Computed values

DFT-r2SCAN gives YAgSe2 in C2/m (+0.5% biaxial strain in the (010) plane) an atomic volume of 26.4 Å³/atom.